According to r2SCAN+rVV10, HfO₂-Ta₂O₅-Al₂O₃-ZrO₂ glass (21.5 mol% Ta₂O₅, 17.4 mol% Al₂O₃ and 9.7 mol% ZrO₂, balance HfO₂) (remark: a learned potential made the glass) has a mean Born charge (Al) of 3.14 e, a mean Born charge (Hf) of 5.00 e, a mean Born charge (O) of -2.31 e, a mean Born charge (Ta) of 5.65 e and a mean Born charge (Zr) of 5.13 e. According to r2SCAN+rVV10, amorphous Zr63Si31Hf6 oxide (remark: a learned potential made the glass) has a mean Born charge (Hf) of 4.85 e, a mean Born charge (O) of -2.25 e, a mean Born charge (Si) of 3.54 e and a mean Born charge (Zr) of 4.98 e. At the r2SCAN+rVV10 level, amorphous Si41B23Ca19Al17 oxide (remark: a learned potential made the glass) shows a mean Born charge (Al) of 2.67 e, a mean Born charge (B) of 2.12 e, a mean Born charge (Ca) of 2.34 e, a mean Born charge (O) of -1.65 e and a mean Born charge (Si) of 3.11 e. According to r2SCAN+rVV10, Si₀.₁₉B₀.₃₈C₀.₄₃ glass (density 2.527 g/cm³) (remark: a learned potential made the glass) has a mean Born charge (B) of 1.40 e, a mean Born charge (C) of -2.43 e and a mean Born charge (Si) of 2.64 e. According to r2SCAN+rVV10, La₂O₃-Sc₂O₃-TiO₂-ZrO₂ glass (25.2 mol% La₂O₃, 23 mol% ZrO₂ and 18.7 mol% Sc₂O₃, balance TiO₂) (remark: a learned potential made the glass) has a mean Born charge (La) of 4.27 e, a mean Born charge (O) of -2.54 e, a mean Born charge (Sc) of 3.79 e, a mean Born charge (Ti) of 4.47 e and a mean Born charge (Zr) of 4.98 e. According to r2SCAN+rVV10, Si₀.₇₄Y₀.₁₅Ca₀.₁₁O₀.₇₆N₀.₇ glass (remark: a learned potential made the glass) has a mean Born charge (Ca) of 2.47 e, a mean Born charge (N) of -2.34 e, a mean Born charge (O) of -1.98 e, a mean Born charge (Si) of 3.16 e and a mean Born charge (Y) of 3.63 e. According to r2SCAN+rVV10, In₀.₇₈Ga₀.₁₇Sn₀.₀₅O₁.₅₂₅ glass (remark: a learned potential made the glass) has a mean Born charge (Ga) of 3.00 e, a mean Born charge (In) of 3.26 e, a mean Born charge (O) of -2.14 e and a mean Born charge (Sn) of 4.01 e. At the r2SCAN+rVV10 level, ZrO₂-Ta₂O₅-TiO₂ glass (25 mol% TiO₂ and 13.6 mol% Ta₂O₅, balance ZrO₂) (remark: a learned potential made the glass) shows a mean Born charge (O) of -2.56 e, a mean Born charge (Ta) of 6.05 e, a mean Born charge (Ti) of 4.88 e and a mean Born charge (Zr) of 5.37 e. According to r2SCAN+rVV10, amorphous B52Si35Ca13 oxide (remark: a learned potential made the glass; the cells have voids) has a mean Born charge (B) of 2.21 e, a mean Born charge (Ca) of 2.32 e, a mean Born charge (O) of -1.60 e and a mean Born charge (Si) of 3.22 e. According to r2SCAN+rVV10, amorphous Si79Al21 oxynitride with 51% N (remark: a learned potential made the glass) has a mean Born charge (Al) of 2.74 e, a mean Born charge (N) of -2.24 e, a mean Born charge (O) of -1.90 e and a mean Born charge (Si) of 3.21 e. According to r2SCAN+rVV10, Nb₂O₅-La₂O₃ glass (29 mol% La₂O₃, balance Nb₂O₅) (remark: a learned potential made the glass) has a mean Born charge (La) of 4.57 e, a mean Born charge (Nb) of 5.77 e and a mean Born charge (O) of -2.45 e. According to r2SCAN+rVV10, Al₂O₃-BaO-SiO₂-ZrO₂ glass (34.2 mol% BaO, 21.9 mol% SiO₂ and 6.8 mol% ZrO₂, balance Al₂O₃) (remark: a learned potential made the glass) has a mean Born charge (Al) of 2.58 e, a mean Born charge (Ba) of 2.63 e, a mean Born charge (O) of -1.87 e, a mean Born charge (Si) of 3.10 e and a mean Born charge (Zr) of 4.26 e.